rhombohedral CaRhSb$_2$ (space group R3m, rhombohedral) by r²SCAN -> formation energy per atom -0.72 eV per atom
TaCo4Al3 (space group I4/mmm), Zn substituting for Al (site 2 of 2), 1 in 12 by LDA -> density of states N(E) averaged over approximately E$_F$ ± 0.4 eV 0.657 states/eV per atom, maximum local spin moment 0.442 μ_B
tetragonal TiSiSb (space group P4/nmm, tetragonal) by PET-OMAD-S (machine-learned potential) -> bulk elastic modulus 113 GPa
Al7P5As2 (space group R3m), neutral O interstitial, 56-atom cell by r²SCAN -> largest displacement of a host atom 0.397 Å
rhombohedral Au$_2$AgZn (space group R$\bar{3}$m, rhombohedral), (11$\bar{2}$0) surface plane, 5.8 Å film by PBEsol -> density of states N(E) averaged over approximately E$_F$ ± 0.2 eV 0.380 states/eV per atom
tetragonal Ti$_4$CoZn$_3$ (space group P4/mmm, tetragonal), neutral Co-site vacancy, 32-atom cell by PBEsol+DMFT -> largest long-lived d-shell local moment in the paramagnetic state 0.385 μ_B, instantaneous d-shell moment (maximum over sites) 1.751 μ_B
orthorhombic MoPt$_2$Ge$_3$ (space group Pmc2$_1$, orthorhombic), (0 1 0) surface plane, 9.3 Å film by HSE06 -> density of states N(E) averaged over approximately E$_F$ ± 0.2 eV 0.364 states/eV per atom
tetragonal Sc$_2$ZrIn (space group I4/mmm, tetragonal) by PBEsol -> cell volume per atom 21.8 A^3/atom
Co5Se8 (space group F-43m), (001) surface, 14.5 Å film by r²SCAN-L -> density of states N(E) averaged over approximately E$_F$ ± 0.2 eV 0.574 states/eV per atom
ZrTiSeTe3 (space group Pm) by r²SCAN -> density of states N(E) averaged over approximately E$_F$ ± 0.4 eV 0.363 states/eV per atom
tetragonal LaIrRhSnP (space group P4/nmm, tetragonal), (1 0 0) surface plane, 4.1 Å film by r²SCAN+SOC -> workfunction 3.97 eV
PtAu4Ag (space group Cmc21), (010) surface, 14.8 Å film by PBEsol (remark: doubtful: this method may have relaxed the cell to another structure than the given one) -> density of states N(E) averaged over approximately E$_F$ ± 0.2 eV 0.374 states/eV per atom